Simulation summary

- monoclinic Li3YBr6 (lithium yttrium bromide) (C2/c, no. 15): HSE06 hybrid DFT calculated direct band gap 5.39 eV, calculated electronic band gap Eg with SOC included 5.13 eV, calculated smallest direct gap including spin–orbit coupling (SOC) 5.33 eV
- orthorhombic GaCu3La2 (Pmm2, no. 25): r2SCAN meta-GGA spectral reflectance R(λ) at 450 nm 45 %, spectral reflectance R(λ) at 550 nm 54 %, spectral reflectance R(λ) at 633 nm 70 %, spectral reflectance R(λ) at 650 nm 71 %
- tetragonal InPtMg2 (P4/mmm, no. 123): r2SCAN meta-GGA spectral reflectance R(λ) at 450 nm 65 %, spectral reflectance R(λ) at 550 nm 75 %, spectral reflectance R(λ) at 633 nm 80 %, spectral reflectance R(λ) at 650 nm 80 %
- orthorhombic CaKAsO4 (Cmcm, no. 63): r2SCAN meta-GGA elastic constant C44 39.6 GPa, elastic constant C55 26.5 GPa, elastic constant C66 36.0 GPa
- trigonal Bi3TeCl7 (P3m1, no. 156): r2SCAN shifted to the HSE06 gap + spin-orbit coupling ordinary index no at 589 nm (E ⊥ c) 2.76, c-axis refractive index at 589 nm 2.52
- orthorhombic AcY2S4 (Cmcm, no. 63): r2SCAN meta-GGA color coordinate L* 39, a* value -1, CIELAB b* (+ yellow, − blue) -11, C* 11
- monoclinic CoP4O12 (P2_1, no. 4): HSE06 hybrid DFT magnitude of the largest Co magnetic moment within atomic spheres 3.16 μ_B, magnitude of the largest O magnetic moment within atomic spheres 0.45 μ_B
- monoclinic Au2La6NS (P2_1/c, no. 14): r2SCAN+rVV10 calculated bandgap 0.00 eV
- orthorhombic CrMg2SrN4 (Pmn2_1, no. 31): r2SCAN meta-GGA CBM effective mass 3.00 mₑ
- orthorhombic Al3Cu2Ca3 (Pnma, no. 62): r2SCAN meta-GGA ρλ along the worst axis 27.3 ×10⁻¹⁶ Ω m²
- monoclinic PdCoTa (C2/m, no. 12): r2SCAN meta-GGA atomic volume 14.5 Å³ per atom
- tetragonal HgPd5As (P4/mmm, no. 123): r2SCAN meta-GGA unscreened Drude plasma energy 5.03 eV, Q_LSP (−ε′/ε″) at 633 nm 0.23, solar absorptance αs (opaque) 38 %, visible light transmittance of a 10 nm film 23 %, hyperbolic spectral bandwidth Δ(ħω) 0.00 eV, ⟨ε2^inter⟩ (800–2500 nm) 33
- ScAu2 (I4/mmm): r2SCAN meta-GGA spectral reflectance R(λ) at 450 nm 49 %, spectral reflectance R(λ) at 550 nm 54 %, spectral reflectance R(λ) at 633 nm 48 %, spectral reflectance R(λ) at 650 nm 47 %
- rhombohedral Na3Rh(NO2)6 (sodium hexanitrorhodate(III)) (R-3m, no. 166): r2SCAN shifted to the HSE06 gap direct absorption onset at α = 1 μm⁻¹ 4.45 eV, calculated excess of the optical onset over the energy gap 0.03 eV, direct absorption onset at α = 10 μm⁻¹ 4.75 eV, α_direct at λ = 589 nm 0.00 per μm, ideal solar cell efficiency for a 0.5 μm thick absorber with direct absorption only 0.0 %
- YSbO2S (P21/m): r2SCAN meta-GGA mh* (12° from c*) 0.43 mₑ, hole effective mass along [010] 1.7 mₑ, mh at 12° to [100] 3.8 mₑ
- orthorhombic Mn3ZnF8 (C222, no. 21): HSE06 hybrid DFT calculated direct band gap 4.65 eV
- Ba3Cu2 (P-3m1): r2SCAN meta-GGA unscreened Drude plasma energy 3.20 eV, energy of the lowest-lying plasmon 7.88 eV, Q_LSP (−ε′/ε″) at 633 nm 0.51, solar absorptance αs (opaque) 46 %, visible light transmittance of a 10 nm film 63 %, hyperbolic spectral bandwidth Δ(ħω) 0.00 eV
- orthorhombic Ir3TaMg2 (Cmmm, no. 65), Mössbauer hyperfine parameters of 193Ir: r2SCAN meta-GGA average isomer shift relative to Ir metal 0.30 mm/s
- BaSr2MnSe4 (Cmcm): r2SCAN+rVV10 energy above the convex hull 39 meV atom⁻¹, atomisation energy per atom 4.55 eV atom⁻¹, theoretical density 4.73 g/cm^3
- YNiZn4 (P-6m2): r2SCAN meta-GGA interband imaginary permittivity ε″ at 3 eV 13, interband imaginary permittivity ε″ at 5 eV 8.8
- cubic ZnNa6Br8 (Fm-3m, no. 225): r2SCAN+rVV10 3d-projected electron count per Zn site in the occupied bands 10, occupied Zn 3d band center relative to the valence band maximum -5.08 eV, 4p-projected electron count per Br site in the occupied bands 5.7, occupied Br 4p band center relative to the valence band maximum -1.01 eV
- orthorhombic Gd2Ti2O7 (gadolinium titanate) (Cmc2_1, no. 36): r2SCAN meta-GGA mean Bader charge on gadolinium atoms 2.21 e, mean Bader charge on titanium atoms 2.29 e, mean Bader charge on oxygen atoms -1.29 e
- tetragonal Bi2Sr2RbCs (P4mm, no. 99): r2SCAN + spin-orbit coupling spin splitting of the valence band 0.00 meV, spin-orbit-induced spin splitting in the conduction band 0.00 meV, spin-splitting coefficient αCB 0.21 eV Å
- triclinic C15H24N2O4 (P1, no. 1): r2SCAN+rVV10 CBM effective mass 1.80 mₑ
- Cu2MnAsO6 (P1): r2SCAN+U As NQCC (absolute value) 25.4 MHz, frequency of the uppermost As NQR line 13.4 MHz
- Ag6InSb (Pmm2): r2SCAN meta-GGA 5s-projected electron count per Sb site in the occupied bands 1.8, antimony 5s band centre (filled states only, Fermi level at zero) -9.48 eV, 5p-projected electron count per Sb site in the occupied bands 3.9, antimony 5p band centre (filled states only, Fermi level at zero) -3.56 eV
- tetragonal AgNa3Cl4 (I4/mmm, no. 139): HSE06 hybrid DFT calculated direct band gap 5.19 eV, calculated electronic band gap Eg with SOC included 3.63 eV
- orthorhombic SnRh3LaB (Cmcm, no. 63): r2SCAN meta-GGA plasma frequency ωp 2.45 eV, vF,rms 3.48 ×10⁵ m/s, resistivity–mean free path product (ρλ) 30.2 ×10⁻¹⁶ Ω m², lowest plasma frequency ωp 1.90 eV, largest principal value of ωp 2.75 eV, ρ0λ along the best axis 25.8 ×10⁻¹⁶ Ω m²
- triclinic FeGeB2O6 (P-1, no. 2): r2SCAN+U atomic volume 8.9 Å³ per atom
- Y2NiPt4Si3 (P-4m2): r2SCAN meta-GGA Fermi-level DOS including spin-orbit effects 0.62 per eV per atom, cohesive energy with SOC 5.77 eV atom⁻¹
- monoclinic C6H18Cl2O6P2Pd (Cc, no. 9): r2SCAN+rVV10 nearest-neighbour bond length d(H–C) 1.09 Å, nearest-neighbour bond length d(C–O) 1.45 Å, nearest-neighbour bond length d(P–O) 1.58 Å, nearest-neighbour bond length d(Pd–P) 2.22 Å, nearest-neighbour bond length d(Pd–Cl) 2.36 Å
- Y4Rh2IrCu (P4/mmm): r2SCAN meta-GGA ρλ along the worst axis 19.1 ×10⁻¹⁶ Ω m²